First-principles data

[r²SCAN with spin-orbit coupling] orthorhombic PdHfGe (No. 62): r²SCAN bandgap Eg with SOC = 0.00 eV
[r²SCAN with spin-orbit coupling] rhombohedral PbNa₃Se (No. 166): r²SCAN bandgap Eg with SOC = 0.38 eV
[r²SCAN with spin-orbit coupling] tetragonal PbGeAs₂ (No. 122): r²SCAN bandgap Eg with SOC = 0.00 eV
[r²SCAN with spin-orbit coupling] rhombohedral Sn₆Sr (No. 166): r²SCAN bandgap Eg with SOC = 0.00 eV
[r²SCAN with spin-orbit coupling] NbTl3Sn (R-3m): r²SCAN bandgap Eg with SOC = 0.00 eV
[r²SCAN with spin-orbit coupling] rhombohedral La₂GeS (No. 166): r²SCAN bandgap Eg with SOC = 0.00 eV